DFT results

1. monoclinic HfO<sub>2</sub>, P<sub>Hf</sub> defect, off-centre P configuration, q = +1, n<sub>def</sub> = 1 × 10^20 cm^-3, phonon–electron scattering omitted, directional avg.: HSE06 (partly with r2SCAN force constants) + T-matrix and Boltzmann transport (remark: the same calculation in r2SCAN missed its lab check on dopants that give free carriers; the defect's scattering is probably a little low; the host's anharmonic force constants fit less well than usual) lattice thermal conductivity at 200 K 11.8 W/(m K), lattice thermal conductivity at 400 K 7.03 W/(m K), lattice thermal conductivity at 600 K 5.20 W/(m K)
2. zinc blende GaP, Ta<sub>Ga</sub> defect, defect conc. 1E20/cm³, zero charge, 2 unpaired e⁻: r2SCAN + T-matrix and Boltzmann transport (remark: this method missed its lab check; leaves out scattering by the defect's spin or reorientation) lattice thermal conductivity at 200 K 51.6 W/(m K), lattice thermal conductivity at 400 K 28.9 W/(m K), lattice thermal conductivity at 600 K 20.8 W/(m K)
3. zinc blende BP [F-43m], Si<sub>i</sub> defect, defect conc. 1E20/cm³, charge 0: PBEsol (partly with r2SCAN force constants) + T-matrix and Boltzmann transport (remark: the same calculation in r2SCAN missed its lab check; from a small supercell, whose images affect the defect strongly) lattice thermal conductivity at 200 K 288 W/(m K), lattice thermal conductivity at 400 K 129 W/(m K), lattice thermal conductivity at 600 K 90.3 W/(m K)
4. zinc blende AsB, S<sub>As</sub> defect, 1×10²⁰ cm⁻³ of defects in the +1 charge state, neglecting phonon-carrier scattering: PBEsol (partly with r2SCAN force constants) + T-matrix and Boltzmann transport (remark: the same calculation in r2SCAN missed its lab check on dopants that give free carriers) lattice thermal conductivity at 200 K 342 W/(m K), lattice thermal conductivity at 400 K 204 W/(m K), lattice thermal conductivity at 600 K 153 W/(m K)
5. 4H-CSi, Li<sub>Si</sub> defect, 4H, Si(k) site, q = -3, defect concentration 1×10²⁰ cm⁻³, free-carrier scattering neglected, directionally averaged: HSE06 (partly with r2SCAN force constants) + T-matrix and Boltzmann transport (remark: the same calculation in r2SCAN missed its lab check on dopants that give free carriers; the defect's scattering is probably a little low) lattice thermal conductivity at 200 K 518 W/(m K), lattice thermal conductivity at 400 K 208 W/(m K), lattice thermal conductivity at 600 K 133 W/(m K)
6. zinc blende GaSb, B<sub>Ga</sub> defect, defect conc. 1E20/cm³, charge 0: HSE06 (partly with r2SCAN force constants) + T-matrix and Boltzmann transport (remark: the same calculation in r2SCAN missed its lab check) lattice thermal conductivity at 200 K 41.0 W/(m K), lattice thermal conductivity at 400 K 22.2 W/(m K), lattice thermal conductivity at 600 K 14.8 W/(m K)
7. alpha-Al2O3 [R-3c], F on O's site, charge +1, no free-carrier scattering, 1e20 defects/cm³, averaged over directions: HSE06 (partly with r2SCAN force constants) + T-matrix and Boltzmann transport (remark: the same calculation in r2SCAN missed its lab check on dopants that give free carriers; the defect's scattering is probably a little low) lattice thermal conductivity at 200 K 65.1 W/(m K), lattice thermal conductivity at 400 K 24.5 W/(m K), lattice thermal conductivity at 600 K 15.7 W/(m K)
8. diamond (C), Ca<sub>C</sub> defect, 1×10²⁰ cm⁻³ of defects in the -2 charge state, neglecting phonon-carrier scattering: HSE06 (partly with r2SCAN force constants) + T-matrix and Boltzmann transport (remark: the same calculation in r2SCAN missed its lab check on dopants that give free carriers; from a small supercell, whose images affect the defect strongly) lattice thermal conductivity at 200 K 622 W/(m K), lattice thermal conductivity at 400 K 470 W/(m K), lattice thermal conductivity at 600 K 423 W/(m K)
9. beta-Ga2O3 [C2/m], Nb on Ga's site, octahedral Ga site, charge +2, no free-carrier scattering, 1e20 defects/cm³, averaged over directions: r2SCAN + T-matrix and Boltzmann transport (remark: this method missed its lab check on dopants that give free carriers; the defect's scattering is probably a little low) lattice thermal conductivity at 200 K 23.1 W/(m K), lattice thermal conductivity at 400 K 11.5 W/(m K), lattice thermal conductivity at 600 K 7.76 W/(m K)
10. cubic AsGa, Te<sub>As</sub> defect, 1×10²⁰ cm⁻³ of defects in the +1 charge state, neglecting phonon-carrier scattering: r2SCAN + T-matrix and Boltzmann transport (remark: this method missed its lab check on dopants that give free carriers; the defect's scattering is probably a little low) lattice thermal conductivity at 200 K 47.3 W/(m K), lattice thermal conductivity at 400 K 24.6 W/(m K), lattice thermal conductivity at 600 K 16.4 W/(m K)
11. BN [F-43m], interstitial H, charge +1, no free-carrier scattering, 1e20 defects/cm³: PBEsol (partly with r2SCAN force constants) + T-matrix and Boltzmann transport (remark: the same calculation in r2SCAN missed its lab check on dopants that give free carriers; the defect's scattering is probably a little low; from a small supercell, whose images affect the defect strongly; rough, as an atom is too loosely held to be harmonic) lattice thermal conductivity at 200 K 692 W/(m K), lattice thermal conductivity at 400 K 406 W/(m K), lattice thermal conductivity at 600 K 328 W/(m K)
12. GaInO<sub>4</sub>Zn [R3m], Ca<sub>Ga</sub> defect, ordered structure, charge state -1, phonon-carrier scattering neglected, defect concentration 1×10²⁰ cm⁻³, directionally averaged: HSE06 (partly with r2SCAN force constants) + T-matrix and Boltzmann transport (remark: the same calculation in r2SCAN missed its lab check on dopants that give free carriers; the defect's scattering is probably a little low; the real, disordered material conducts heat much less well) lattice thermal conductivity at 200 K 38.0 W/(m K), lattice thermal conductivity at 400 K 16.4 W/(m K), lattice thermal conductivity at 600 K 10.5 W/(m K)